{"formula": "Σ3 (112)[1-10] symmetric tilt grain boundary in fluorite CoSi2", "xc": "r2SCAN", "remark": "not checked against measurements; may include another fault beside the boundary; a lower structure may exist", "work of separation per unit area [J/m^2]": 3.52}
{"formula": "rutile TiO2", "sg": "P42/mnm", "case": "Ce on Ti's site", "xc": "DD-RSH-CAM", "nearest-neighbour Ce–O distance, charge state +2 [Å]": 2.06, "magnitude of the Ce displacement from its lattice site for defect charge +2 [Å]": 0.57, "nearest-neighbour Ce–O distance, charge state 0 [Å]": 2.14, "magnitude of the Ce displacement from its lattice site for defect charge 0 [Å]": 0.16}
{"formula": "β-Si3N4", "sg": "P63/m", "case": "Au on Si's site, charge +1, spin 1, about C1 symmetry, nucleus: N with 2 Si at 1.69 to 1.70 Å and 1 Au at 2.14 Å, 3.14 Å from the atom with the most spin", "xc": "r2SCAN on HSE06 geometries", "CQ(¹⁴N) [MHz]": 3.51, "spin density integrated over the atom's Voronoi cell [electrons]": 0.392}
{"formula": "bare TiN(100) slab", "case": "bis(ethylcyclopentadienyl)ruthenium adsorbed on a full inhibitor layer of CF3COOH (bound by CF3COOH → C2O2F3* + ½ H2; 5.6 per nm²), less one molecule per cell,, supercell area 1.78 nm², p_gas = 10 Pa", "xc": "transition-state theory on r2SCAN+rVV10", "remark": "not checked against measurements; with estimated vibrations", "lg θeq for molecular adsorption at 250 °C, with no reactions considered": -8.6}
{"formula": "the reaction BF* + H* → HF* + B* on Ir(211)", "xc": "harmonic transition-state theory on r2SCAN+rVV10//rev-vdW-DF2", "remark": "the same calculation in rev-vdW-DF2 missed its lab check on barriers", "log10 of the forward rate constant in s⁻¹ at 200 °C, per site at unit coverages": -9.5, "log10 of the forward rate constant in s⁻¹ at 300 °C, per site at unit coverages": -5.5, "log10 of the forward rate constant in s⁻¹ at 400 °C, per site at unit coverages": -2.7, "log10 of the backward rate constant in site⁻¹ s⁻¹ at 300 °C and unit coverages": 10.1}
{"formula": "beta-Ga2O3", "sg": "C2/m", "case": "vacancy of Ga next to interstitial H, charge -1, spin 1/2, on the Ga site with 4 O at a mean 1.84 Å, about Cs symmetry, nucleus: O with 4 Ga at 1.87 to 2.09 Å, 2.74 Å from the atom with the most spin, mean of 2 alike", "xc": "HSE06", "atomic p spin population ρp (PAW sphere) [electrons]": 0.022}
{"formula": "a-InGaZnO4 model prepared by cooling at 270 K/ps", "case": "Zn atom (bonded to 4 O; 2.10 Å from the defect) at an O vacancy holding one H (charge +1; as H on metal; the missing O was bonded to 1 Ga and 3 Zn; nearest metals Ga at 1.8 Å, Zn at 2.1 Å, Zn at 2.3 Å, Zn at 2.8 Å and Zn at 2.9 Å)", "xc": "LAK on r2SCAN geometries", "remark": "such values missed their lab check; a learned potential made the glass", "⁶⁷Zn NQCC (C_Q) [MHz]": 36.8}
{"formula": "GaP model cluster Ga(OH)2(H2O)-PH2 at the first transition state of its gallium–phosphorus bond cleavage by HBr in aqueous medium", "case": "3 further explicit waters, etchant at 1 mol/L, its parts already together, a path on which the metal first binds the new group; at this point: Ga-Br forms", "xc": "ωB97M-V/SMD//B3LYP-D4", "Ga(central)–P(leaving) Wiberg index": 0.99, "IAO net charge q(Ga) of the central atom [e]": 1.03, "leaving P atom charge (IAO) [e]": -0.17, "bond order (Wiberg) of the nascent Ga–Br bond": 0.21}
{"formula": "tetragonal rutile SnO2", "case": "Co_Sn defect, under the most favourable growth conditions for the dopant, Δμ_Co = -1.77 eV and Δμ_Sn = -3.41 eV relative to the elemental phases", "xc": "r2SCAN with HSE06 band edges", "remark": "a lower state may be missing; not checked against measurements", "formation energy in the +3 charge state with the Fermi level at the valence band maximum [eV]": 1.52}
{"formula": "short-circuited WSi2(001)/Hf0.5Zr0.5O2(001)/WSi2(001) capacitor with a ferroelectric Pca2_1 film and Si-terminated electrodes", "case": "8 cation planes thick, ordered alloy, tetragonal WSi2 strained to fit the film, abrupt single-domain model, polarization counted from cubic fluorite, at the interface that the polarization points away from", "xc": "r2SCAN+rVV10", "remark": "not checked against measurements", "2D density of Hf(film)···W(electrode) close contacts [per nm²]": 1.9, "shortest contact distance between film Hf and electrode W atoms [Å]": 4.00, "mean interfacial bond length between film Hf and electrode W [Å]": 4.00}
{"formula": "gaseous AlCl(OtBu)⁺", "case": "singlet, rearranged, cation of: (tert-butoxo)chloroaluminium", "xc": "ωB97X-D3(BJ)", "distance between Al and Cl [Å]": 2.012, "distance between Al and O [Å]": 1.661}
{"formula": "a-SiO2 with OH coverage of 4.1 nm⁻²", "case": "O atom (in C6H15O3Si; bonded to C and Si; one of 2 alike) of the adsorbed product of the step O-H* + Si(OEt)4 → O-Si(OEt)3* + EtOH, adsorption density 0.69 nm⁻²", "xc": "r2SCAN ΔSCF on r2SCAN+rVV10 geometries", "remark": "not checked against measurements; one small patch, and a learned potential made the glass; the surface is metastable, as it has a lower form; the product may have lower forms", "shift in oxygen 1s binding energy from that of oxygen bonded to carbon and silicon in tetraethoxysilane vapour [eV]": 0.19, "initial-state part of the O 1s shift (relative to O bonded to C and Si in gaseous Si(OEt)4) [eV]": 0.73, "final-state (screening) part of the O 1s shift (relative to O bonded to C and Si in gaseous Si(OEt)4) [eV]": -0.54}
{"formula": "H at the coincidence interface of Cu(111) with two sheets of graphene", "case": "one solute atom per 0.66 nm², matched at 12:13 surface cells, rotated by 16.1°, graphene strained by -1.5% and -1.5%", "xc": "r2SCAN+rVV10", "remark": "the same calculation in r2SCAN missed its lab check; an idealized interface, with no sites tried inside the graphene", "Rice-Wang cohesion enhancement per segregant atom on the graphene fracture face (negative values indicate embrittlement) [eV]": 1.77, "change in the work of separation per area (solute on the graphene fracture surface) [J/m²]": 0.43}
{"formula": "a shorted capacitor of tetragonal (P4mm) KNbO3 (001) between Ag(001) electrodes", "case": "16 cation planes thick, ending in NbO2 below and KO above, fcc Ag strained to fit the film, abrupt single-domain model, polarized toward the top interface, reached by spontaneous reversal from the opposite polarity", "xc": "r2SCAN+rVV10", "remark": "the same calculation in HSE06 missed its lab check; sensitive to the k-mesh; carriers spilled into the film in r2SCAN+rVV10, so barriers and fields reflect a pinned band edge, not the interface", "electron injection barrier at the electrode from which the polarization points away [eV]": -0.60, "electron barrier height for polarization directed toward the interface [eV]": 0.62, "p-type SBH (polarization away from the interface) [eV]": 2.59, "EF − EV at the interface that the polarisation points towards [eV]": 1.37}
{"formula": "clean Cu(111)", "case": "reaction [C2F3O2]* + HfCl4 → Cl* + [C2F3O2]HfCl3* at a full inhibitor layer of CF3COOH (bound by CF3COOH → C2O2F3* + ½ H2; 6.1 per nm²), less one molecule per cell,, supercell area 1.48 nm², p_gas = 10 Pa", "xc": "transition-state theory on rev-vdW-DF2//r2SCAN+rVV10", "remark": "not checked against measurements; from a constrained structure, not a true saddle; the top may be a constrained point on the way into the layer; with estimated vibrations", "decadic logarithm of the rate coefficient in s⁻¹ for reaction out of the adsorbed state at 250 °C": 7.6}
{"formula": "clean Mo(110)", "case": "ordered monolayer of the thiol C6H5F9S (R-SH → RS* + ½ H2, R = 1H,1H,2H,2H-perfluorohexyl), packing density 2.38 molecules/nm², 1 per supercell", "xc": "BEEF-vdW on rev-vdW-DF2 geometries", "remark": "not checked against measurements", "average reaction energy per adsorbate (uncoated surface and gas as reference, negative = favourable) [eV]": -2.62, "bare-substrate work function [eV]": 4.79}
{"formula": "surface obtained from bare a-HfO2 by exchanging 2.5 O per nm² for 2 Cl apiece", "case": "reaction O(surface) + Cl2(g) → 2 Cl(surface) + 1/2 O2(g), surface unit cell of 1.20 nm²", "xc": "RPBE//r2SCAN+rVV10", "remark": "not checked against measurements; a rebuilt layer, which a real surface needn't reach; one patch of a glass that a learned potential made", "ΔEr averaged over coverage from 0 to this value [eV]": -0.78}
{"formula": "reaction cyclo[C(CH(CH3)2)CHCHC(CH3)(O)CHCH]* → cymene* + O* on Ru(10-11)", "case": "cymene: p-cymene", "xc": "harmonic transition-state theory on optB88-vdW//rev-vdW-DF2", "remark": "the same calculation in rev-vdW-DF2 missed its lab check on barriers", "log10 of the forward rate constant in s⁻¹ at 200 °C": 9.1, "log10 of the forward rate constant in s⁻¹ at 300 °C": 9.8, "log10 of the forward rate constant in s⁻¹ at 400 °C": 10.4, "log10 of the backward rate constant in site⁻¹ s⁻¹ at 300 °C and unit coverages": -1.0}
{"formula": "diamond-cubic Ge", "sg": "Fd-3m", "case": "O_Ge defect, spin-polarized, total moment 1 μB at charge state -1 and 0 μB at charge state -2", "xc": "HSE06", "remark": "it has rearranged away from the named sites; such energies were too low in their lab check", "vertical transition energy for radiative electron capture, initial charge state -1 [eV]": 0.07, "vertical photoionisation energy for electron release from charge state -2 [eV]": 0.33, "vertical luminescence energy for valence-band hole capture, initial defect charge -2 [eV]": 0.46, "vertical photoionisation energy for hole release from charge state -1 [eV]": 0.72}
{"formula": "amorphous phase of In-Ga-Zn-O with 3:1:2 cation stoichiometry", "case": "Ga atom (bonded to 4 O; 3.79 Å from the defect) at interstitial H (charge -1; as H on metal; nearest metals Zn at 1.7 Å, Zn at 1.7 Å, In at 3.0 Å, In at 3.2 Å and Ga at 3.3 Å)", "xc": "HSE06 on r2SCAN geometries", "remark": "such values missed their lab check; a learned potential made the glass; the structure isn't a minimum in HSE06; usually not the lowest form at this charge; includes a lasting rearrangement of the glass", "⁷¹Ga QCC (C_Q) [MHz]": -13.8}
{"formula": "MoSi2", "sg": "I4/mmm", "case": "C11b crystal, compressed along [100], cell otherwise free to relax", "xc": "r2SCAN", "lateral strain normal to both the load axis and [010] at 0.8% axial compression [%]": 0.1, "lateral strain normal to both the load axis and [010] at 2% axial compression [%]": 0.3, "lateral strain normal to both the load axis and [010] at 4% axial compression [%]": 0.6, "lateral strain normal to both the load axis and [010] at 6% axial compression [%]": 0.9, "lateral strain normal to both the load axis and [010] at 8% axial compression [%]": 1.3, "lateral strain normal to both the load axis and [010] at 10% axial compression [%]": 1.7}
{"formula": "α-Al2O3", "case": "Pt_i defect, charge 0, atom: O with 2 Al at 1.74 to 1.84 Å and 1 Pt at 1.91 Å, 1.9 Å from the defect", "xc": "PBEsol ΔSCF on r2SCAN geometries", "remark": "such values missed their lab check", "O 1s core-level shift relative to the perfect crystal [eV]": -0.68}
{"formula": "amorphous phase of In-Ga-Zn-O with 2:1:2 cation stoichiometry", "case": "O atom (bonded to 1 Ga and 2 Zn; 3.28 Å from the defect) at interstitial H (charge -1; as a hydroxyl; nearest metals Ga at 2.5 Å, Ga at 2.6 Å, Zn at 2.7 Å, Zn at 2.7 Å and Zn at 3.0 Å)", "xc": "HSE06 on r2SCAN geometries", "remark": "such values missed their lab check; a learned potential made the glass; it may ionize in a larger cell; metals trap two of the electrons, and in HSE06 such forms are almost never as stable as charge +1; includes a lasting rearrangement of the glass", "C_Q(¹⁷O) [MHz]": 4.69}
{"formula": "the reaction Al(CH3CH(CH2)CH3)Cl2* → AlCl2* + CH3CH(CH2)CH3* on Al-terminated Al3Ti(110)", "xc": "r2SCAN+rVV10//rev-vdW-DF2", "remark": "this method puts whole depositions too far uphill", "ΔE_rxn (species adsorbed separately) [eV]": 0.41}